Computed values

1. HfC (Fm-3m), 1/2[1-10](111) slip: PBEsol on r2SCAN geometries (remark: not checked against measurements) γ_us (normal relaxation only) 3754 mJ/m²